Simulation summary

formula	symmetry	theory	result	observed
K2AgSb	Cmcm	HSE06	theoretical Eg 1.69 eV	-
P2O2Te	Cmce	r2SCAN+rVV10	mass density 3.77 g/cm^3; energy above the convex hull of competing phases 202 meV/atom; cohesive energy 4.07 eV per atom; DOS at EF 0.03 per eV per atom	-
WC-type MoC	-	r²SCAN	enthalpy of formation -0.16 eV per atom	formation enthalpy = -8.4 kJ/mol (simple hexagonal, 298 K)
TaZr2N3	P63/mmc	r²SCAN	mass density 9.76 g/cm^3; energy above the convex hull of competing phases 89 meV/atom; cohesive energy 7.28 eV per atom; DOS at EF 0.20 per eV per atom	-
MnRbP	P4/nmm	r2SCAN+rVV10	cell volume per atom 24.1 Å3/atom	-
TiCrSrO6	P-1	r²SCAN	cell volume per atom 14.0 Å3/atom	-
Y2Ge3N4	Pma2	r²SCAN	enthalpy of formation -0.80 eV per atom	-
MnSr3O4	Pca21	r²SCAN	maximum atomic magnetic moment μ_max 3.78 μ_B; magnetization 0.00 T; energy of the lowest non-ferromagnetic order relative to the ferromagnetic state -131 meV per magnetic atom	-